First-principles data

Compound	Symmetry	Functional	Remark	Result
Pm6HgSe4	Cmcm	r2SCAN+rVV10	4f moments left out; the magnetic order is undecided	largest atomic moment 0.07 μB; magnetisation 0.03 T; size of the spin polarisation at Fermi level 2 %
YMn4Ga4Al4	No. 139	r2SCAN meta-GGA	the magnetic order is undecided	largest atomic moment 3.09 μB; magnetisation 0.00 T; size of the spin polarisation at Fermi level 0.00 %; lead of parallel spins over the best other order -3 meV per magnetic atom
Ca4FeAl5Si6O24(OH)2	No. 6	r2SCAN+U	-	largest atomic moment 3.94 μB; magnetisation 0.00 T; lead of parallel spins over the best other order -7 meV per magnetic atom
Tm2Cr2C3	No. 12	r2SCAN meta-GGA	4f moments left out	largest atomic moment 0.74 μB; magnetisation 0.00 T; size of the spin polarisation at Fermi level 0.00 %; lead of parallel spins over the best other order -6 meV per magnetic atom
Gd2Mn2C3	C2/m	r2SCAN meta-GGA	the magnetic order is undecided	largest atomic moment 6.97 μB; magnetisation 0.00 T; size of the spin polarisation at Fermi level 0.00 %; lead of parallel spins over the best other order -54 meV per magnetic atom
LiLa3Ti4O12	No. 8	r2SCAN+rVV10	the magnetic order is undecided	largest atomic moment 0.32 μB; magnetisation 0.00 T; size of the spin polarisation at Fermi level 0.00 %; lead of parallel spins over the best other order -1 meV per magnetic atom
Ca4GdBi3	No. 162	r2SCAN meta-GGA	-	largest atomic moment 7.49 μB; magnetisation 0.01 T; size of the spin polarisation at Fermi level 0.00 %; lead of parallel spins over the best other order -8 meV per magnetic atom
Co2Ni4Cu	R-3m	DFT (PBEsol)	the magnetic order is undecided	largest atomic moment 1.69 μB; magnetisation 0.90 T; size of the spin polarisation at Fermi level 70 %; lead of parallel spins over the best other order 2 meV per magnetic atom
Cs4As3	No. 63	r2SCAN+rVV10	-	largest atomic moment 0.12 μB; magnetisation 0.00 T
L12 Mn3Sb	No. 221	r2SCAN meta-GGA	-	largest atomic moment 4.00 μB; magnetisation 0.57 T; size of the spin polarisation at Fermi level 49 %; lead of parallel spins over the best other order -119 meV per magnetic atom
Cu(BF4)F	C2/c	r2SCAN meta-GGA	-	largest atomic moment 0.76 μB; magnetisation 0.00 T; lead of parallel spins over the best other order -18 meV per magnetic atom
LuMn4Al8	I4/mmm	r2SCAN meta-GGA	-	largest atomic moment 2.67 μB; magnetisation 0.00 T; size of the spin polarisation at Fermi level 0.00 %; lead of parallel spins over the best other order -30 meV per magnetic atom
Gd2Co5B4	No. 69	r2SCAN meta-GGA	the magnetic order is undecided	largest atomic moment 7.06 μB; magnetisation 1.27 T; size of the spin polarisation at Fermi level 25 %; lead of parallel spins over the best other order -1 meV per magnetic atom
TaVO4	No. 109	r2SCAN+U	-	largest atomic moment 1.54 μB; magnetisation 0.35 T; lead of parallel spins over the best other order 6 meV per magnetic atom
Cr3Te2S2	No. 12	r2SCAN meta-GGA	-	largest atomic moment 3.27 μB; magnetisation 0.77 T; size of the spin polarisation at Fermi level 100 %; lead of parallel spins over the best other order 14 meV per magnetic atom
GdCo2Ge2	I4/mmm	r2SCAN meta-GGA	-	largest atomic moment 7.13 μB; magnetisation 0.00 T; size of the spin polarisation at Fermi level 0.00 %; lead of parallel spins over the best other order -25 meV per magnetic atom
Cr2VO6	No. 136	r2SCAN meta-GGA	-	largest atomic moment 2.01 μB; magnetisation 0.68 T; size of the spin polarisation at Fermi level 100 %; lead of parallel spins over the best other order 51 meV per magnetic atom
BiMn2O6	P-31m	r2SCAN meta-GGA	-	largest atomic moment 2.38 μB; magnetisation 0.61 T; size of the spin polarisation at Fermi level 26 %; lead of parallel spins over the best other order 5 meV per magnetic atom
Tl2MnSnTe4	No. 121	r2SCAN+rVV10	-	largest atomic moment 4.39 μB; magnetisation 0.00 T; lead of parallel spins over the best other order -17 meV per magnetic atom
olivine MgMnSiO4	-	r2SCAN+U	-	largest atomic moment 4.24 μB; magnetisation 0.00 T; lead of parallel spins over the best other order -14 meV per magnetic atom
Nd3CuO	No. 63	r2SCAN meta-GGA	4f moments left out	largest atomic moment 0.03 μB; magnetisation 0.03 T; size of the spin polarisation at Fermi level 2 %
Ta7S12	No. 12	r2SCAN+rVV10	the magnetic order is undecided	largest atomic moment 0.44 μB; magnetisation 0.00 T; size of the spin polarisation at Fermi level 0.00 %; lead of parallel spins over the best other order 0.0 meV per magnetic atom
Zr3Ir	No. 121	r2SCAN meta-GGA	-	largest atomic moment 0.14 μB; magnetisation 0.03 T; size of the spin polarisation at Fermi level 8 %; lead of parallel spins over the best other order 5 meV per magnetic atom
Ca2VWO6	No. 14	r2SCAN meta-GGA	-	largest atomic moment 1.80 μB; magnetisation 0.00 T; lead of parallel spins over the best other order -87 meV per magnetic atom